Calculated properties

Compound	Symmetry	Method	Result
Sc3AsSe	P4/nmm, tetragonal	r²SCAN	average surface energy of the equilibrium crystal shape 0.65 J m⁻²; surface area fraction of the dominant form on the equilibrium crystal shape 52 %; equilibrium crystal shape (ECS) flatness 2.15; elongation of the Wulff shape 1; ECS sphericity 0.81; energy of formation of a 5 nm nanocrystal -1.258 eV/atom
Zr14Hf5ScLiO39	P1, triclinic	HSE	calculated min. direct gap 2.23 eV